Calculated properties

## Mo$_{2}$AlN [P6$_{3}$/mmc, #194], P-for-N substitution, 12.5% P substitution
r2SCAN results
density of states within about 0.4 eV of the Fermi level: 0.655 states/eV per atom

## BaCu$_{2}$Sb$_{2}$ [P4/nmm, #129], (100) facet, slab thickness = 4.6 Å
PBEsol results
density of states within about 0.2 eV of the Fermi level: 0.423 states/eV per atom

## Sr$_{5}$Ca [P4/mmm, #123]
PBEsol results
volume: 49.3 Å³ per atom

## CaRuGa2 [R-3m]
PBEsol results
volume: 19.6 Å³ per atom